barium-doped Hf₀.₅Zr₀.₅O₂ in the polar Pca2_1 phase, Ba on 6.25% of cation sites with compensating V_O on 3.12% of O sites (zero stress, single Hf₁₅Zr₁₅Ba₂O₆₂ SQS, single domain, axis 1 ∥ long axis, axis 3 ∥ P (fluorite reference)) was studied in HSE06 hybrid DFT (remark: not checked against measurements), where its elastic stiffness coefficient c44 (Voigt notation) equals 86 GPa, its elastic stiffness coefficient c55 (Voigt notation) equals 69 GPa and its elastic stiffness coefficient c66 (Voigt notation) equals 95 GPa.
Within r2SCAN ΔSCF, an O atom (neighbours Ga at 1.87 Å (which has 5 O), In at 2.06 Å (5 O), In at 2.12 Å (5 O); 2.68 Å from the defect) at an O vacancy holding two H (charge 0; as two H on metals; the missing O was bonded to 3 In and 1 Zn; nearest metals In at 1.9 Å, In at 2.5 Å, In at 2.5 Å, Zn at 2.6 Å and In at 3.6 Å) in In-Ga-Zn oxide (amorphous, 5:1:3 metal atomic ratio) (remark: not checked against measurements; a learned potential made the glass) is found to have an O 1s core-level shift (CLS) from the mean O binding energy in the pristine film of -0.93 eV.